Simulation summary

Crystal & Symmetry & Functional & Result \\
\hline
Sc5ZrIn3 & P63/mcm & r2SCAN & plasma frequency 1.62 eV; rms Fermi velocity 1.78 ×10⁵ m/s; resistivity times mean free path 38.8 ×10⁻¹⁶ Ω m²; lowest plasma frequency 1.09 eV; highest plasma frequency 2.36 eV; resistivity times mean free path along best axis 20.0 ×10⁻¹⁶ Ω m² \\
VNbTi & P4/nmm & r2SCAN & permittivity at 633 nm (ε1) -5.9; permittivity at 633 nm (ε2) 23 \\
Al3Co2Mn & P4/mmm & r2SCAN & reflectance (450 nm) 43 %; reflectance (550 nm) 46 %; reflectance (633 nm) 49 %; reflectance (650 nm) 49 % \\
chalcopyrite lithium indium diselenide & I-42d & r2SCAN+rVV10 & field gradient Vzz (Li) 0.023 ×10²¹ V/m²; field gradient's asymmetry (Li) 0.00; quadrupole coupling size (Li) 0.022 MHz; highest NQR line (Li) 0.011 MHz; field gradient Vzz (In) 0.148 ×10²¹ V/m²; field gradient's asymmetry (In) 0.00 \\
Cu2Zn7 & P-31m & r2SCAN & electrons per atom (filled shells, Cu 3d) 9.8; band centre from the Fermi level (filled shells, Cu 3d) -3.57 eV; electrons per atom (filled shells, Zn 3d) 10; band centre from the Fermi level (filled shells, Zn 3d) -8.14 eV \\
Ta3ScC4 & Cmmm & r2SCAN & electrons per atom (filled shells, Sc 3d) 1.9; electrons per atom (filled shells, Ta 5d) 3.6; electrons per atom (filled shells, C 2p) 3.4; band centre from the Fermi level (filled shells, C 2p) -4.18 eV \\
NbZrAs & Pnma & r2SCAN & shear modulus 92.8 GPa; Young's modulus 235 GPa; Poisson ratio 0.26; density 7.85 g/cm³; hydrostatic bulk modulus 166 GPa; universal anisotropy index 0.36 \\
palladium ditelluride & C2/m & r2SCAN+rVV10 & mean Bader charge (Pd) -0.16 e; mean Bader charge (Te) 0.08 e \\
C16H12MnN2O4 & P-1 & r2SCAN+rVV10 & bulk over shear modulus 2.52; longitudinal sound speed 4.95 km/s; transverse sound speed 2.52 km/s; mean sound speed 2.82 km/s; Debye temperature 399 K; minimum lattice thermal conductivity 1.3 W/(m K) \\
C2H7N3O3 & Pna21 & r2SCAN+rVV10 shifted to the HSE06 gap & refractive index at 589 nm (along a) 1.79; refractive index at 589 nm (along b) 1.54; refractive index at 589 nm (along c) 2.06 \\
GaYCa & P63/mmc & r2SCAN & mean Bader charge (Ca) 1.20 e; mean Bader charge (Y) 1.34 e; mean Bader charge (Ga) -2.53 e \\
Zr5Sb3P & P63/mcm & r2SCAN & interband ε2 (3 eV) 12; interband ε2 (5 eV) 12 \\
FeGeS & P21/c & r2SCAN & elastic constant (C11) 238 GPa; elastic constant (C12) 37.5 GPa; elastic constant (C13) 95.0 GPa; elastic constant (C22) 336 GPa; elastic constant (C23) 67.8 GPa; elastic constant (C33) 308 GPa \\
Al2Ru2CaB & P4/mmm & r2SCAN & interband ε2 (3 eV) 9.7; interband ε2 (5 eV) 8.0 \\
Mo3WVTa & P21/m & r2SCAN & mean Bader charge (Ta) 0.27 e; mean Bader charge (V) 0.64 e; mean Bader charge (W) -0.30 e; mean Bader charge (Mo) -0.20 e \\
CeBiNpN2 & I4mm & r2SCAN & states at the Fermi level 0.39 per eV per atom \\